First-principles data

* HgP<sub>2</sub> (Pna2<sub>1</sub>): HSE06 theoretical minimum direct energy gap 2.05 eV
* ErReO5 (C2221): PBE0 enthalpy of formation -2.36 eV/atom
* Se<sub>2</sub>S (P2<sub>1</sub>/c): r2SCAN m*<sub>e</sub> along the lightest axis 0.34 mₑ, effective electron mass m<sub>n</sub>* in the direction of largest mass 4.05 mₑ, splitting between the lowest and next conduction bands at the conduction band minimum 0.23 eV, smallest splitting between the lowest and next conduction bands near the conduction band minimum 0.00 eV, energy separation between the CBM and the opposite-spin conduction band edge 0.00 eV, hole effective mass in the lightest direction 0.89 mₑ
* La<sub>3</sub>AlO<sub>5</sub> (P4/mmm): r2SCAN G 85 GPa, Young's modulus E 216 GPa
* Fe4Al3Ge (P4/mmm): r2SCAN+DMFT at 600 K with a fixed double counting sensitivity of the electrical resistivity to a factor-of-ten decrease in the assumed scattering rate 69 %
* RuIr<sub>2</sub>(0001) surface (P6<sub>3</sub>/mmc): r2SCAN+rVV10 surface energy γ 2.72 J/m^2
* Co<sub>17</sub>P<sub>8</sub> (Fm-3m): r2SCAN enthalpy of formation -0.37 eV/atom
* Cu<sub>10</sub>Mn<sub>2</sub>S<sub>7</sub> (Cc): r2SCAN V/N 15.9 Å³ per atom
* VRu2Rh8Ir (P4/mmm): r2SCAN photon-energy span of the hyperbolic band 0.00 eV, chroma 2, CIE 1976 lightness (L*) 91, a* (+ red, − green) 0.00, CIELAB yellow-blue coordinate b* 2, minimum plasma frequency over polarization directions 4.82 eV
* Cs<sub>3</sub>CuSiTe<sub>4</sub> (P2<sub>1</sub>2<sub>1</sub>2<sub>1</sub>), temperature: 300: Boltzmann equation in PET-MAD, on a structure that the potential relaxed and DFT didn't relative coherence contribution to the lattice thermal conductivity at 300 K (BTE, machine-learned potential) 45.77 %, four-phonon scattering rate normalized to the total rate for heat-carrying phonons at 300 K (BTE with MLP force constants) 12.6 %, phonon MFP at 50% of cumulative κ<sub>L</sub> at 300 K from the Boltzmann transport equation with an MLIP 8.7 nm, phonon thermal conductivity along a at 300 K from the BTE with MLIP force constants 0.23 W/m·K, κ<sub>lat</sub> along the b axis at 300 K from the phonon Boltzmann equation with a machine-learned potential 0.25 W/m·K, κ<sub>L</sub>,c(300 K) from MLIP + phonon BTE 0.27 W/m·K
* TiTaC<sub>2</sub> (R-3m): r2SCAN V/N 10.7 Å³ per atom
* La<sub>4</sub>Gd<sub>4</sub>Cu<sub>4</sub>ZrTiO<sub>20</sub> (P-1): r2SCAN+U, with HSE06's ε∞ static dielectric constant κ 26.4
* Mn<sub>7</sub>Sb<sub>2</sub>S<sub>10</sub> (C2/m): r2SCAN+rVV10 theoretical band gap E<sub>g</sub> 1.30 eV
* Bi<sub>2</sub>GeTe<sub>4</sub> (R-3m): r2SCAN+rVV10 min. optical phonon freq. 30 cm-1, maximum phonon frequency ω<sub>max</sub> at Γ (with NAC) 155 cm-1
* CsCuHg<sub>5</sub>As<sub>4</sub>Te<sub>4</sub>Se<sub>8</sub> (I-4): an optimally tuned hybrid with spin-orbit coupling theoretical band gap E<sub>g</sub> 1.87 eV
* beta-MnO2 (P42/mnm): r2SCAN ρ<sub>calc</sub> 5.25 g/cm^3, crystal binding energy relative to isolated atoms 4.98 eV/atom; vs experiment: density = 5.08 g/cm³ (tetragonal, 298 K), cohesive energy = 4.4716 eV per atom (tetragonal, 0 K)